Calculated properties

filled skutterudite CaRu4As12 by DFT (r2SCAN) => electric field gradient V_zz at Ca 0.00 ×10²¹ V/m², electric field gradient V_zz at Ru 8.06 ×10²¹ V/m², ruthenium electric field gradient (EFG) asymmetry parameter 0.00, magnitude of C_Q(Ru) 89.6 MHz, highest-frequency Ru NQR line 26.9 MHz, electric field gradient V_zz at As -13.4 ×10²¹ V/m²